First-principles data

When amorphous solid Ni5Al3 (melt-quenched, begun with parallel moments, atoms at rest) is calculated with LDA + Kubo-Greenwood on PBEsol geometries (remark: the same calculation in PBEsol missed its lab check on glasses; a learned potential made the glass), the residual resistivity of the spin channel parallel to the starting moments is 170 μΩ·cm and the ρ0 of the antiparallel-spin channel alone, relative to the starting moments is 170 μΩ·cm.

When the reaction Ga-O + H2S → Ga-SH + H-O of one molecule with one Ga-O bond in amorphous-phase Ga2O3 (at one 1.91 Å bond picked for a low transition state, with the attacked Ga bonded to 5 O, and the leaving O to 3 Ga at angles of 120° and 121° to the bond, in the product) is calculated with r2SCAN+rVV10 (remark: a learned potential made the glass; other bonds change too; the attacked bond doesn't fully break), the separation between the Ga under attack and the departing O is 2.16 Å, the Ga–S distance (attacked atom to the molecule's S) is 2.34 Å, the S–H distance (S from the molecule, H the transferred atom) is 3.71 Å and the distance d(O–H) between the leaving and transferred atoms is 0.99 Å.

When gas-phase ligand exchange between MoO2Br2 and In(CH3)3 to form MoO2(CH3)Br and In(CH3)2Br is calculated with PBE0-D3(BJ)//ωB97X-D3(BJ) (remark: not checked against measurements), the ΔH of reaction at 298 K is -53.4 kJ mol⁻¹.

When interstitial Al in rutile GeO2 (P42/mnm) (charge +3, no free-carrier scattering, 1e20 defects/cm³, averaged over directions) is calculated with r2SCAN + T-matrix and Boltzmann transport (remark: this method missed its lab check on dopants that give free carriers; the defect's scattering is probably a little low), the phononic thermal conductivity kph at 200 K is 44.8 W/(m K), the phononic thermal conductivity kph at 400 K is 24.4 W/(m K) and the phononic thermal conductivity kph at 600 K is 17.2 W/(m K).

When the polar Pca2₁ phase of ZrO2 with 6.25 cat.% Mg and 6.25 cat.% W (stress-free, one quasi-random Zr28Mg2W2O64 cell) is calculated with HSE06 on r2SCAN+rVV10 geometries (remark: not checked against measurements), the calculated bandgap (counting any defect levels) is 4.0 eV.

When a surface Al atom (bonded to F and 3 O; 1.6 Å below the adsorbate-free surface's top heavy atom) beside intact adsorbed H2O2 on F-terminated amorphous Al2O3 (7.2 F nm⁻²) (coverage 0.90 per nm²) is calculated with r2SCAN+rVV10 (remark: one small patch, and a learned potential made the glass; the surface is metastable, as it has a lower form; a bond of the surface opens), the internuclear distance of the aluminum-fluorine bond is 1.65 Å, the shortest Al–O bond is 1.76 Å and the Al-O bond length (max) is 1.86 Å.

When interstitial O near the a-HfO2/a-InGaZn4O7 interface (0.5 Å into the amorphous InGaZn4O7 from interface 1, bonded to 2 O at charge +2, bonded to 2 Hf + 1 Zn at charge -2, Fermi level at the VBM of amorphous InGaZn4O7, against O2 molecules) is calculated with HSE06 (remark: one site in one model; its depth differs with its charge; not checked against measurements), the E^f (q = +2) is -1.56 eV and the E^f (q = +1) is 0.08 eV.

When the gas-phase oxidative addition PtCl2(CO) + H2S → PtH(SH)Cl2(CO) is calculated with ωB97X-D3(BJ) (remark: a species has a lower, rearranged form), the q(Pt) (Hirshfeld, product) is 0.44 e.

We ran r2SCAN on r2SCAN+rVV10 geometries on a C atom (in C10H10O3Sc; bonded to H and 2 C; C-C 1.35 to 1.47 Å) of the adsorbed product of the step O-Sc(C5H5)2* + O3 → O-Sc(C5H5)(C5H5O3)* (earlier: ScCp3 binds at O-H and loses Cp as CpH) on α-cristobalite SiO2(101) surface with 4.9 single silanol groups per nm² (coverage 0.61 per nm²) (remark: the product may have lower forms) and found that its C Bader charge (ground state) is -0.15 e, its q_Bader(C) with the core hole (hole charge included) is -1.20 e and its adsorbate's uptake of Bader electrons in response to core ionisation (overstates the charge transfer) is 0.10.

When an Al vacancy near the interface of pseudomorphic Al0.5Ga0.5N on GaN(0001) (4.1 Å into the Al0.5Ga0.5N from interface 1, the Ga face, (0001), of GaN against Al0.5Ga0.5N, at a site bonded to 4 N) is calculated with HSE06 (remark: one site in one model; this method missed its lab check), the isotropic N-14 hyperfine coupling constant of the atom with the largest spin density, charge state -2 is 34.5 MHz.

We ran r2SCAN-D4/SMD//B3LYP-D4 on the Si–H bond-breaking reaction of Si(OSiH3)2(SiH3)–H, a cluster model for native SiO_x on Si, with NH2O⁻(aq) (3 further explicit waters, etchant at 1 mol/L, associative path) (remark: this method missed its lab check; the change with temperature is unreliable) and found that its log10(k_Eyring/s⁻¹) per bond at 80 °C with 1 mol/L etchant is 6.8.

We ran HSE06 on r2SCAN geometries on a Zn atom (neighbours O at 1.91, 1.95 and 2.00 Å; H at 1.71 Å; nearest metal Ga at 2.82 Å; 1.71 Å from the defect) at an O vacancy holding one H (charge -1; as H on metal; the missing O was bonded to 2 In and 2 Zn; nearest metals Zn at 1.8 Å, In at 1.9 Å, In at 1.9 Å, Zn at 2.5 Å and Zn at 3.1 Å) in amorphous oxide with a metal composition of In:Ga:Zn = 5:1:6 (remark: such values missed their lab check; a learned potential made the glass; the structure isn't a minimum in HSE06; metals trap two of the electrons, and in HSE06 such forms are almost never as stable as charge +1; the sign means little, as η is near 1) and found that its zinc-67 quadrupolar coupling C_Q is -21.7 MHz and its η (EFG) is 0.86.

We ran optB88-vdW//rev-vdW-DF2 on the surface reaction [Mo(CH3C(O)CHC(CH2)O)(acac)]_ad → [Mo(acac)]_ad + [CH3C(O)CHC(CH2)O]_ad on the (111) facet of Mo (acac: acetylacetonate) (remark: this method puts whole depositions too far uphill) and found that its reaction energy for separately adsorbed reactants and products is -0.30 eV.

When substitutional strontium on the hafnium site in ordered Hf0.5Zr0.5O2 (Pc, #7) (net spin 0 μB at charge 0 and 1 μB at charge -1) is calculated with HSE06 (remark: one charge is never the lowest (negative U)), the ΔQ (0/-1) is 6.85 amu^½ Å and the largest atomic displacement between the 0 and -1 charge states is 0.48 Å.

We ran ωB97M(2) with measured sublimation enthalpies and rev-vdW-DF2's formation energy of the solid on the reaction 2 Ta(CH3)3Cl2(g) + 13/4 [AlH(CH3)2]2(g) → Ta2Al(s) + 3/2 Al(CH3)3(g) + 4 Al(CH3)2Cl(g) + 13/2 CH4(g) (remark: the same calculation in ωB97M-V missed its lab check) and found that its reaction enthalpy ΔH at T = 298 K is -5.39 eV.

When a surface O atom (bonded to 2 H and Ti; donating an H bond to Br, donating an H bond to O; 0.1 Å above the adsorbate-free surface's top heavy atom) beside reacted HBr (split into Br (with no bond to the surface) and H (on O)) on hydroxylated anatase TiO2(001) surface (4.7 terminal OH/nm²) (coverage 0.78 per nm²) is calculated with r2SCAN ΔSCF on r2SCAN+rVV10 geometries (remark: its lab check passed, but had no case like this; the real surface's full reconstruction is left out; other products may be lower), the O 1s BE (vs. E_vac of the adsorbate-free surface, one-point calibration to experiment) is 537.48 eV, the binding energy offset of the oxygen 1s photoemission peak from the substrate's own peak is 1.83 eV, the ΔBE_initial(O 1s) vs. substrate peak is 0.48 eV and the final-state component of the O 1s CLS (referenced to the substrate line) is 1.35 eV.

We ran PBEsol on HSE06 geometries on a complex of substitutional beryllium on the silicon site and substitutional aluminum on the silicon site in 4H-SiC (4H polytype, charge 0, spin 1/2, on the hexagonal site of Si and the quasi-cubic site of Si, about Cs symmetry, nucleus: C with 3 Si at 1.86 to 1.87 Å and 1 Be at 2.10 Å, with the most spin, mean of 2 alike) (remark: the ground state is unsure; a mean over unlike nuclei or directions; may be spin-contaminated) and found that its isotropic HFCC for ¹³C is 24.0 MHz, its dipolar ¹³C hyperfine coupling constant T (A∥ = a_iso + 2T) is 19.2 MHz and its spin-up minus spin-down electron count in the atom's Voronoi cell is 0.206 electrons.

We ran RPBE on r2SCAN geometries on tin diffusing by the vacancy mechanism in cubic RhAl (Pm-3m, #221) (starting from Sn on Rh's site and a vacancy of Rh, whose lowest pair has Sn moved to Al's site) (remark: not checked against measurements; an upper bound; activation energies built on it missed their lab check) and found that its activation energy for migration in three dimensions is 3.17 eV and its highest saddle-point energy for solute jumps, relative to the most stable solute–vacancy pair is 0.95 eV.

We ran r2SCAN with a full core hole on an O atom (neighbours Zn at 2.05 Å (which has 4 O), In at 2.15 Å (5 O), In at 2.16 Å (6 O), In at 2.41 Å (6 O); 2.56 Å from the defect) at an O vacancy (charge +2; the missing O was bonded to 3 In and 2 Zn; nearest metals In at 2.3 Å, Zn at 2.5 Å, In at 2.5 Å, Zn at 2.5 Å and In at 2.6 Å) in amorphous oxide with a metal composition of In:Ga:Zn = 4:1:1 (remark: such values missed their lab check; a learned potential made the glass; includes a lasting rearrangement of the glass) and found that its O K-edge absorption onset shift relative to the same atom without the defect is -0.48 eV and its E_centroid(with defect) − E_centroid(without defect) for the same atom's O K-edge absorption is 0.00 eV.

When an adatom of Cl on free-standing monolayer 2H-WTe2 is calculated with HSE06 (remark: such values missed their lab check), the (+/0) donor level above the valence band is 0.34 eV, the (+/0) donor level below the conduction band is 1.19 eV, the ε(+1/0) vs. vacuum is -4.66 eV, the (0/-) acceptor level above the valence band is 0.45 eV, the (0/-) acceptor level below the conduction band is 1.07 eV and the ε(0/-1) vs. vacuum is -4.54 eV.

We ran ωB97X-D3(BJ) on the reactant complex of the gas-phase ligand exchange MoHCl3 + BH3 → MoH2Cl2 + BH2Cl (triplet) and found that its B-Cl internuclear distance for the bond formed in going from reactants to products is 3.54 Å and its MBO(B–Cl) for the bond formed during the reaction is 0.00.

When gas-phase ligand exchange between CoCl2 and Si2H6 to form CoHCl and SiH3SiH2Cl is calculated with transition-state theory with Eckart tunneling on CCSD(T)//ωB97X-D3(BJ) (remark: not checked against measurements; its basis overbinds saddles with such heavy atoms, so the barrier is probably too low), the log10(k∞/cm³ molecule⁻¹ s⁻¹) at 100 °C is -20.8, the log10(k∞/cm³ molecule⁻¹ s⁻¹) at 200 °C is -19.2, the log10(k∞/cm³ molecule⁻¹ s⁻¹) at 300 °C is -18.2 and the log10(k∞/cm³ molecule⁻¹ s⁻¹) at 400 °C is -17.4.

When an In atom (bonded to 6 O; 2.48 Å from the defect) at an O vacancy (charge +2; the missing O was bonded to 3 In and 1 Ga; nearest metals In at 2.0 Å, In at 2.1 Å, Ga at 2.3 Å, In at 2.5 Å and Ga at 3.3 Å) in In-Ga-O in the amorphous phase (In:Ga at. ratio 1:1) is calculated with HSE06 on r2SCAN geometries (remark: such values missed their lab check, which had only other elements; a learned potential made the glass), the ¹¹⁵In C_Q is -278 MHz.

We ran r²SCAN on interstitial nickel (Ni_i) diffusion in zinc-blende GaP (F-43m, #216) (path: the lowest for long-range travel, charge 0) (remark: not checked against measurements) and found that its activation energy for migration under hydrostatic strain, volume change -1.5% is 0.655 eV, its activation energy for migration under hydrostatic strain, volume change +1.5% is 0.674 eV, its lowest migration barrier over all orientations under -2% biaxial strain in the (001) plane is 0.625 eV, its diffusion barrier for the most favourable orientation under uniaxial [110] loading, strain -1% is 0.646 eV and its diffusion barrier for the most favourable orientation under uniaxial [110] loading, strain +1% is 0.657 eV.